Computed values

- Ta5P6 (P63/mcm): revPBE (remark: doubtful: it includes the strain energy of another functional's geometry) E_f -0.55 eV per atom
- BaHgPbSe3 (barium mercury lead selenide) (#174): DFT-PBE E_f -0.56 eV per atom